Simulation summary

We ran PET-OMat-S (machine-learned potential) on rhombohedral Bi2 Ga7 P3 Sb2 (space group R3m) and found that its bulk modulus B is 49 GPa.
We ran GGA-PBEsol on rhombohedral F6 Mn1 Rh1 (space group R-3) (remark: not the ground state) and found that its bulk modulus B is 36 GPa.